DFT results

Task: estimate the optB88-vdW result for Nb4LiAlC2 (space group P-6m2).
Answer: computed band gap 0.00 eV